DFT results

According to DFT-PBEsol, BaCaF2Cl2 in R3m (remark: doubtful) has a hole mass (harmonic mean over directions) of 4.118 m_e.
According to r2SCAN+D3(BJ), TaMoSn2S8 in Pmm2 ((010) biaxial strain, ε = -0.5%) has a density of states within about 0.4 eV of the Fermi level of 0.323 states/eV per atom, an energy relative to the unstrained cell of 0.643 meV/atom and a mean in-plane stress, positive in tension of -0.932 GPa.
At the DFT-PBEsol level, HfTiZr2O8 in I-42m ((001) biaxial strain, ε = +1.5%) shows a static dielectric constant of 43.0.
According to PET-OMat-S (machine-learned potential), CsCl-type LaZn in Pm-3m (remark: without LO-TO splitting) has a highest zone-center phonon of 113 cm-1.
According to DFT-PBEsol, PbCdS2 in P3m1 (at 3 GPa) has an electron effective mass of 0.37 m_e.
According to DFT-PBE, indium mononitride (InN) in P-6m2 has a formation energy of 0.68 eV/atom. As measured, InN (wurtzite, P63mc) has a formation enthalpy of -19.3 kJ/mol.
According to DFT-PBE, L12 TiCo3 has a density of states within about 0.2 eV of the Fermi level of 1.092 states/eV per atom, a mean Fermi velocity of 2.413 10⁵ m/s, a spin polarisation near the Fermi level of -83.39 % and a largest spin moment on one atom of 1.136 μB.
At the optB88-vdW level, BaMo2As2 in I4/mmm (in the unit cell of BaCr2As2) shows a density of states within about 0.2 eV of the Fermi level of 0.696 states/eV per atom.